bare monoclinic ZrO2(-111), ordered monolayer of the thiol C11H22S (R-SH → RS* + H*, R = undec-10-enyl, H* on a surface anion), 2.25 molecules per nm², 1 per cell | r2SCAN+rVV10 on rev-vdW-DF2 geometries (remark: not checked against measurements) | per-molecule reaction energy ΔEr (from the uncoated surface and gaseous reactant, ΔEr < 0 favorable): -2.52 eV
an As dangling bond (backed by one Al, one Ga and one In) near the interface of Al2O3 on As-terminated In0.5Ga0.5As(001), 1.0 Å into the In0.5Ga0.5As from interface 2, the lower As-terminated (001) face of In0.5Ga0.5As against Al2O3, total charge 0, reaction: As-H + NH3 → As-NH2 + H2 | HISS (remark: one path at one site in one model; an end point may not be fully relaxed; the path dips below its end; not checked against measurements) | final-state energy minus the summed energies of the separate neutral passivated site and gas-phase NH3 molecule: 1.79 eV
wurtzite GaN (P63mc), lithium–boron defect pair (Li_Ga–B_Ga), charge -2, C1 symmetry, local vibrational mode: the highest of 8 found about its light atoms, mainly a stretch of N-B | r2SCAN (remark: further local modes may be missing) | fraction of the mode's kinetic energy localized on the defect's B atom: 0.50 | fraction of the mode's kinetic energy on one N atom 1.55 Å from the defect B atom: 0.33 | fraction of the mode's kinetic energy on one N atom 1.72 Å from the defect B atom: 0.03 | fraction of the mode's kinetic energy on one N atom 1.69 Å from the defect B atom: 0.03 | fraction of the mode's kinetic energy on one N atom 1.70 Å from the defect B atom: 0.03 | tilt of the defect B atom's oscillation direction away from the c-axis: 70 deg
SiO2(101) (α-cristobalite, single SiOH: 4.9 nm⁻²), N atom (in C16H41HfN4; bonded to 2 C and Hf; N-C 1.46 Å, N-Hf 2.11 Å) of reacted Hf(NEt2)4 (turned into C16H41HfN4 (with H from the slab, on O)), adsorbate coverage of 0.61 per nm² | r2SCAN ΔSCF on r2SCAN+rVV10 geometries (remark: not checked against measurements; other products may be lower) | nitrogen 1s core-electron binding-energy shift relative to N bonded to 2 C and Hf in gaseous Hf(NEt2)4: -0.53 eV | initial-state part of the N 1s shift (relative to N bonded to 2 C and Hf in gaseous Hf(NEt2)4): -0.01 eV
Hf0.5Zr0.5O2, polar orthorhombic Pca21 structure, O sublattice 1.56% vacant with no charge compensation, uniform switching through the tetragonal structure, (111) film, ε_biax = 0%, one quasirandom Hf16Zr16O63 cell | r2SCAN+rVV10 (remark: not checked against measurements) | polarization reversal barrier: 61.1 meV per formula unit | relative energy of the reversed state (initial state = 0, dopants not redistributed): -0.3 meV per formula unit | Ps = ΔP/2 along the c axis: 54.7 μC cm⁻² | out-of-plane spontaneous polarisation: 32.0 μC cm⁻²
Ta (P42/mnm), Li migration by the interstitial mechanism | PBEsol on r2SCAN geometries (remark: not checked against measurements; activation energies built on it missed their lab check) | migration energy along [001]: 0.76 eV | barrier to long-range 3D migration: 0.81 eV
bare (111)-oriented palladium surface, O atom (bonded to C, and to Pd of the surface; accepting an H bond from O) of intact adsorbed hexafluoroacetylacetone (enol), adsorbate coverage of 0.95 per nm² | r2SCAN ΔSCF on r2SCAN+rVV10 geometries (remark: not checked against measurements) | core-level O 1s binding-energy shift (relative to O bonded to C in gaseous Hhfac, after adding the adsorbate-free surface's work function): -3.37 eV | initial-state part of the O 1s shift (relative to O bonded to C in gaseous Hhfac, after adding the adsorbate-free surface's work function): -0.17 eV | final-state (screening) part of the O 1s shift (relative to O bonded to C in gaseous Hhfac, after adding the adsorbate-free surface's work function): -3.20 eV
hexagonal GeO2, fluorine–aluminum defect pair (F_O–Al_Ge), charge +1, spin 1/2, about C1 symmetry, nucleus: Ge with 4 O at 1.72 to 1.84 Å, 1.84 Å from the atom with the most spin | DD-PBE0 on HSE06 geometries (remark: HSE06, which gave the structure, may spread the hole too far; the isotropic part lacks core polarization) | isotropic hyperfine coupling A_iso of the ⁷³Ge nucleus: 12.0 MHz | ⁷³Ge dipolar hyperfine constant T (A∥ = a_iso + 2T): 0.42 MHz
Mo(110) with no preadsorbed species, band of the antisymmetric C-H stretch of CH3 bonded to C (the highest in wavenumber of 3 such; one mode per cell) at the reacting site after the step ZnEt2 → ZnEt* + Et*, A_cell = 1.1 nm² | PBEsol (remark: such values missed their lab check in r2SCAN+rVV10; the product may have lower forms) | harmonic wavenumber: 3051 cm^-1
amorphous In-Ga oxide (In:Ga = 1:2), In atom (bonded to 5 O; 3.30 Å from the defect) at interstitial H (charge +1; as a hydroxyl; nearest metals Ga at 2.3 Å, In at 2.7 Å, Ga at 3.1 Å, In at 3.3 Å and Ga at 3.3 Å) | r2SCAN (remark: not checked against measurements; a learned potential made the glass; without the cell's charged background, about 0.2 eV higher per unit of positive charge; with the core hole its sign may differ) | initial-state In 1s core-level shift (CLS) from the mean In binding energy in the defect-free film: 0.08 eV | initial-state In 1s core-level binding energy shift relative to the same atom in the defect-free structure: 0.14 eV
clean NiAl(110) surface with an adsorbed Mn_4 cluster, minimum-energy piled-up or vertical arrangement | r2SCAN+rVV10 | minimum intra-cluster Mn-Mn bond length: 2.60 angstrom | distance to the nearest surface Ni atom: 2.41 angstrom | cluster charge by Bader (QTAIM) partitioning: 0.91 e | Σm_Hirshfeld over the cluster atoms (spin only): 0.5 μ_B | adhesion energy from a single-point free-cluster reference at the supported geometry (positive if bound): 7.17 eV
the gas-phase ligand exchange Ta(CH3)3Br2 + Al(CH3)3 → Ta(CH3)4Br + Al(CH3)2Br | ωB97X-D3(BJ) | ΔS_rxn at 298 K and 1 bar: 19.8 J/(mol K) | ΔZPVE from reactants to products: -0.7 kJ mol⁻¹
aqueous etch step in which HF2⁻ breaks the Si-N bond of SiF2-NH in silicon nitride modeled as the ring cluster SiF2NH(SiH2NH), 3 additional explicit H₂O, etchant at 1 mol L⁻¹, associative reaction path | ωB97M-V/SMD//B3LYP-D4 (remark: this method missed its lab check) | relative electronic energy of the pre-reactive complex (separated reactants set to zero): -25.8 kJ mol⁻¹ | electronic energy of transition state 1 (silicon–fluorine bond formation) referenced to the infinitely separated reactants: -28.5 kJ mol⁻¹ | ΔEel (separated reactants → INT1 adduct): -77.5 kJ mol⁻¹ | ΔE_elec of transition state TS2 (2-fold H transfer) vs. separated reactants: -51.9 kJ mol⁻¹ | electronic energy of the second intermediate (adduct) relative to the isolated reactants: -134.2 kJ mol⁻¹ | ΔE(IM3, adduct) relative to separated reactants: -134.2 kJ mol⁻¹
O_i near the interfaces of the HfO2/SiO2/Si(110) stack, 1.6 Å into the amorphous HfO2 from interface 3, the second interface of SiO2 with HfO2, bonded to 2 Hf + 1 O at charge 0, bonded to 3 Hf at charge -2, Fermi level at the VBM of Si, against O2 molecules | r2SCAN (remark: one site in one model; not checked against measurements) | formation energy for a defect charge of 0: 1.04 eV
amorphous HfO2 surface at a coverage of 6.7 OH per nm², N atom (in C8H24N4Ta; bonded to 2 C and Ta, and to Hf of the surface) of the adsorbed product of the step O-H* + Ta(NMe2)5 → O-Ta(NMe2)4* + HNMe2, adsorbate coverage of 0.84 per nm² | r2SCAN on r2SCAN+rVV10 geometries (remark: one small patch, and a learned potential made the glass; the product may have lower forms) | Bader effective charge of nitrogen in the ground state: -1.27 e | Bader charge of N with the core hole (hole charge included): -1.21 e | core-hole-induced increase in the adsorbate's Bader electron count (overestimates CT): 0.18
RuSi (Pm-3m), vacancy-mediated cobalt diffusion, substituting for Ru, as a complex with a vacant Ru site | PBEsol on r2SCAN geometries (remark: not checked against measurements) | Eb(solute–vacancy), with Eb > 0 for attraction: 0.23 eV
clean InP(110), surface In atom (bonded to 2 P, and to F and Cl of the adsorbate; 0.7 Å below the adsorbate-free surface's top heavy atom) beside reacted ClF3 (split into Cl (on In and P), 2 × F (on In) and F (on P)), adsorbate coverage of 0.68 per nm² | PBEsol ΔSCF on r2SCAN+rVV10 geometries (remark: its lab check passed, but had no case like this; its calibration, in a metal, may not carry over; other products may be lower) | In 3d5/2 binding energy (referenced to the vacuum level of the adsorbate-free surface, calibrated to one measured line): 449.71 eV
WOF4* → WF4* + O* on W-precovered, Si-terminated tetragonal WSi2(112) (18.5 W/nm²), lateral cell area: 1.24 nm² | RPBE//rev-vdW-DF2 (remark: the barrier may be too high, as the path starts above the reactants' lowest state; the surface itself rearranges; the layer is metastable; further bonds break past the saddle) | energy of the activated complex relative to the reactant in the gas phase: -3.11 eV
amorphous Ga-Zn oxide (Ga:Zn = 1:1), Zn atom (with a share of the trapped electrons; neighbours O at 1.89, 1.93 and 2.18 Å; nearest metal Ga at 2.40 Å; 4.86 Å from the defect) at interstitial H (charge -1; as a hydroxyl; nearest metals Zn at 2.4 Å, Ga at 2.4 Å, Zn at 2.4 Å, Zn at 2.6 Å and Ga at 3.2 Å) | r2SCAN (remark: not checked against measurements; a learned potential made the glass; metals trap two of the electrons; includes a lasting rearrangement of the glass; without the cell's charged background, about 0.2 eV higher per unit of positive charge; with the core hole its sign may differ) | initial-state Zn 1s core-level shift (CLS) from the mean Zn binding energy in the defect-free film: 0.36 eV | initial-state Zn 1s core-level binding energy shift relative to the same atom in the defect-free structure: 0.32 eV
a-HfSiO4, reaction Si-O + CH3OH → Si-OCH3 + H-O of one molecule with one Si-O bond, at a representative 1.66 Å Si–O bond, with the attacked Si coordinated by 4 O, and the leaving O by 1 Si and 2 Hf at 100° and 101° to that bond | r2SCAN on r2SCAN+rVV10 geometries (remark: the same calculation in r2SCAN+rVV10 missed its lab check on reaction energies; a learned potential made the glass; other bonds change too; the search is unsure in glasses with a metal) | ΔEr with respect to the isolated gas molecule and the empty glass host (exothermic if < 0): 1.24 eV
hydrogen in-diffusion at Ru(10-10), most weakly bound atom of a 10.1 atoms/nm² H adlayer (7 per cell), the rest remaining adsorbed, from its most stable subsurface site within 2.15 Å of the surface to its most stable site at a depth of 2.15–4.3 Å | r2SCAN+rVV10 on rescaled rev-vdW-DF2 geometries (remark: not checked against measurements; the saddle leads to a state with another adatom moved) | overall classical barrier height (ZPE excluded): 0.67 eV
Ru2Al3 (I4/mmm), Be impurity, Δμi ≤ 0 and vacancy E_f ≥ 0 as the only bounds on the rich limits, no limits from other compounds | RPBE on r2SCAN geometries (remark: the same calculation in r2SCAN missed its lab check) | equilibrium Ea for Ru-vacancy-assisted diffusion from the ground-state site, Ru-rich: 7.00 eV | activation energy for Al-vacancy-mediated diffusion at equilibrium under Ru-rich conditions, referenced to the most stable site: 2.66 eV | activation energy for Ru-vacancy-mediated diffusion at equilibrium under Al-rich conditions, referenced to the most stable site: 3.15 eV | equilibrium Ea for Al-vacancy-assisted diffusion from the ground-state site, Al-rich: 4.41 eV
sulfur solute at the Σ11[1-10](113) symmetrical tilt grain boundary in face-centered cubic gold, one solute per 0.71 nm² of boundary area | RPBE (remark: only its sign in r2SCAN was checked against measurements) | effect of solute on work of separation, per solute atom, Rice-Wang (positive = cohesion-enhancing, negative = embrittling), ground-state solute site on either fracture surface: -1.53 eV
initially bare tetragonal SrTiO3(001), SrO-ended, after replacing 0.8 O per nm² by 2 F each, 1.21 nm² cell | rev-vdW-DF2//r2SCAN+rVV10 | shift of the vacuum level from the unmodified surface, relative to the potential deep in the slab: 0.59 eV
reaction Zr(MeCp)(CH3)* → Zr(CH3)* + (MeCp)* on Si-terminated ZrSi2(021) (axes c < a < b) | harmonic transition-state theory on rev-vdW-DF2 (remark: this method missed its lab check on barriers; no saddle was found on the path) | log₁₀ of the forward rate constant kf (s⁻¹) at 200 °C: -3.8 | log₁₀ of the forward rate constant kf (s⁻¹) at 300 °C: -0.4 | log₁₀ of the forward rate constant kf (s⁻¹) at 400 °C: 2.0 | log10 of the reverse rate constant in s⁻¹ at 300 °C, per site at unit coverages: 7.7
splitting of the Ge-Ge bond by aqueous F⁻ in the Ge(GeH3)(OH)2-GeH3 cluster representing germanium, 2 additional explicit H₂O, etchant at 1 mol L⁻¹, associative reaction path | PBE0-D3(BJ)/SMD//B3LYP-D4 (remark: this method missed its lab check) | Gibbs free energy of the reactant complex relative to the separated reactants at 25 °C: 10.2 kJ mol⁻¹ | ΔG of TS1 for Ge-F bond formation at 25 °C with respect to the separate reactants: 38.8 kJ mol⁻¹ | free-energy difference at 25 °C (first intermediate, an adduct, minus separated reactants): 37.4 kJ mol⁻¹ | relative Gibbs energy of TS2 (Ge-Ge cleavage, 25 °C, separated reactants = 0): 92.8 kJ mol⁻¹ | relative free energy of the bond-cleaved second intermediate bearing a new group on its center (25 °C, sum of isolated reactants set to zero): 83.0 kJ mol⁻¹ | free energy of the H-transfer transition state TS3 relative to the isolated reactants at 25 °C: 103.0 kJ mol⁻¹
wet-etch scission of the Si-N bond in the silicon-rich nitride cluster Si(SiH3)3-NHSiH3 by HF2⁻, 3 additional explicit H₂O, etchant at 1 mol L⁻¹, associative reaction path | LC-ωPBE-D3(BJ)/SMD//B3LYP-D4 (remark: this method missed its lab check) | Gibbs free energy of the reactant complex relative to the separated reactants at 25 °C: 31.4 kJ mol⁻¹ | G_rel of the Si–F bond-forming, H-transfer transition state TS1 (25 °C, zero at separated reactants): 48.0 kJ mol⁻¹ | Gibbs energy of the addition intermediate at 25 °C measured from the isolated reactants: 6.5 kJ mol⁻¹ | product-complex free energy at 25 °C, referenced to the free reactants: -1.8 kJ mol⁻¹
H-passivated 4H-SiC(000-1), one H per surface C, after H→Cl exchange of 9.2 atoms per nm², removal of one surface atom as CCl4(g), A = 0.98 nm² per surface cell | r2SCAN+rVV10 (remark: not checked against measurements; a rebuilt layer, which a real surface needn't reach; an upper bound; on the hexagonally stacked one of this polytype's two terraces) | minimum removal energy over the sites sampled, any ligands coming from the surface: 11.87 eV
amorphous Ga-Zn-O with Ga:Zn = 2:1, O atom (bonded to 3 Ga; 3.31 Å from the defect) at an O vacancy holding two H (charge 0; as two H on metals; the missing O was bonded to 2 Ga and 2 Zn; nearest metals Ga at 2.2 Å, Ga at 2.4 Å, Zn at 2.5 Å, Zn at 2.6 Å and Ga at 3.6 Å) | LAK on r2SCAN geometries (remark: such values missed their lab check; a learned potential made the glass) | ¹⁷O QCC (C_Q): 5.19 MHz
(-201) surface of β (C2/m) Ga2O3, bare, energetically preferred termination from the search | r2SCAN+rVV10 (remark: not checked against measurements) | surface energy γ: 1.30 J m⁻²
the transition state of the gas-phase protolysis Rh(CH3O)2Cl + CH3OH → Rh(CH3O)3 + HCl, singlet path | ωB97X-D3(BJ) | absolute frequency of the imaginary mode: 114 cm^-1 | Hirshfeld partial charge summed over the first reactant's atoms: 0.03 e
aqueous [Pd(C2H7NO)2]²⁺, square planar, singlet, ligand bound by 2 alcohol OH and 2 amine N, protonated at coordinated alcohol O ×2; ligand, in any protonation state: ethanolamine | B3LYP-D4/C-PCM with no outer waters | highest normal-mode frequency (harmonic): 3735 cm^-1